Calculated properties

1. Bi2GaIn8 in Immm: r²SCAN E_form 0.03 eV/atom
2. Pd6ScSn2 in C2/m: r²SCAN E_form -0.65 eV/atom
3. CrMgO7P2 in C2: r2SCAN+U E_form -2.60 eV/atom
4. Cd2LiPd in Fm-3m: r²SCAN E_form -0.42 eV/atom
5. KNaPdTe2 in Cmc21: r2SCAN+rVV10 E_form -0.85 eV/atom
6. Mg3Sc in P4/mmm: r²SCAN E_form -0.03 eV/atom
7. Cl6CuRbRh in C2: r2SCAN+rVV10 E_form -1.17 eV/atom
8. Ba6Cu2Sn7 in C2/m: r²SCAN E_form -0.61 eV/atom
9. Mo2NiPt in Pmm2: r²SCAN E_form -0.15 eV/atom
10. C5H6AgN3O3 in P1: r2SCAN+rVV10 E_form -0.15 eV/atom
11. Cu2Si4Sr3 in C2/m: r²SCAN E_form -0.49 eV/atom
12. Fe14NiRh in Cmmm: r²SCAN E_form -0.06 eV/atom